## α-FeHO₂, (100) surface plane, O-terminated, with H beneath, from the bulk band edges
r2SCAN+U results
ionization potential: 6.8 eV

## BaAl2Se4 [Cccm], (010) surface, ending in half a plane of Ba over Se, from the bulk band edges
DFT-HSE06 results
ionization potential: 4.7 eV

## ordered Ba₀.₂₅Sr₀.₇₅TiO₃ [P4/mmm], (101) surface plane, terminated by O (out of SrO), with TiO (out of TiO₂), O (out of SrO), TiO (out of TiO₂) and BaO beneath, from the bulk band edges
DFT-r2SCAN results
ionization potential: 6.6 eV

## PbC₂O₄·2H₂O [Pnma], (011) surface plane, terminated by H (out of OH), with O (out of OH) and H beneath, from the bulk band edges
r2SCAN+rVV10 results
ionization potential: 6.0 eV

## HNdO [P4/nmm], (201) surface plane, H₃O₃-terminated, with HO beneath, from the bulk band edges
DFT-r2SCAN results
remark: 4f levels left out
ionization potential: 5.3 eV

## Hf₂Ru₃Sb₂ [R3m], (011̄5) surface plane, Sb-terminated, with Ru beneath, from the bulk band edges
DFT-HSE06 results
ionization potential: 4.2 eV

## Ba₃Fe₂O₉Pt [P6₃mc], (101̄0) surface plane, terminated by half a plane of Ba₂Fe₂, with O beneath, from the bulk band edges
DFT-r2SCAN results
ionization potential: 3.8 eV

## C₆H₈Ag₂N₄O₆S [P1̄], (111̄) surface plane, terminated by H (out of HO₂), with CNO, 2 H, 2 O (out of HO₂) and AgH beneath, from the bulk band edges
r2SCAN+rVV10 results
ionization potential: 6.0 eV

## F₄Na₂Pd [P2₁/c], (100) surface plane, Na-terminated, with 2 F beneath, from the bulk band edges
DFT-r2SCAN results
ionization potential: 5.0 eV

## F₆PdSrZn [P312], (101̄1) surface plane, F-terminated, with F and Zn beneath, from the bulk band edges
DFT-HSE06 results
ionization potential: 8.2 eV

## hashemite (BaCrO₄), (001) surface plane, O-terminated, with O and Ba beneath, from the bulk band edges
DFT-HSE06 results
ionization potential: 8.4 eV

## Cl₉InLiNb₃ [P1̄], (011̄) surface plane, Cl-terminated, with Cl, Cl and Li beneath, from the bulk band edges
DFT-HSE06 results
ionization potential: 5.2 eV

## C₄H₄BrCsN₂O₃ [P2₁/c], (001) surface plane, H-terminated, with O beneath, from the bulk band edges
r2SCAN+rVV10 results
ionization potential: 6.1 eV

## Na2Se2 [P63/mmc], (0001) surface, ending in half a plane of Na over Se, from the bulk band edges
DFT-HSE06 results
ionization potential: 3.9 eV

## RbS₂Y [R3̄m], (0001) surface plane, terminated by half a plane of Rb, with S beneath, from the bulk band edges
r2SCAN+rVV10 results
ionization potential: 1.9 eV

## C₁₂H₈Cl₂CoN₄S₂ [P1̄], (100) surface plane, H-terminated, with Cl, half a plane of C, H, C, CS (out of C₂HS), 2 C, N, half a plane of H and CHN beneath, from the bulk band edges
DFT-HSE06 results
ionization potential: 5.6 eV

## OSi₂Sr₆ [P2₁/c], (001) surface plane, terminated by half a plane of O, with 2 Sr beneath, from the bulk band edges
DFT-HSE06 results
ionization potential: 2.6 eV

## antifluorite K2PtCl6 [Fm-3m], (110) surface, ending in 2 Cl over K2PtCl2, from the bulk band edges
DFT-HSE06 results
ionization potential: 8.2 eV

## Nb₂O₈Sr₃ [R3̄m], (011̄2) surface plane, O-terminated, with SrO beneath, from the bulk band edges
DFT-r2SCAN results
ionization potential: 6.2 eV

## ordered ZnSe₀.₈₇₅S₀.₁₂₅ [F4̄3m], (100) surface plane, terminated by half a plane of Zn, with 4 Se beneath, from the bulk band edges
DFT-r2SCAN results
ionization potential: 5.6 eV

## lithiowodginite (LiO₈Ta₃), (221̄) surface plane, O-terminated, with O, 2 O, O, O and LiTa₃ beneath, from the bulk band edges
DFT-r2SCAN results
ionization potential: 8.0 eV

## zinc blende Ge₀.₅Si₀.₅, (111) surface plane, Ge-terminated, with Si beneath, from the bulk band edges
DFT-HSE06 results
ionization potential: 5.1 eV

## Ba8Bi4OF2 [I4/mmm], (101) surface, ending in Ba over Bi, Ba and F, from the bulk band edges
DFT-HSE06 results
ionization potential: 2.6 eV

## beta-MoSi2 [P6222], (10-10) surface, ending in half a plane of Mo over 2 Si, from the bulk band edges
DFT-HSE06 results
ionization potential: 3.8 eV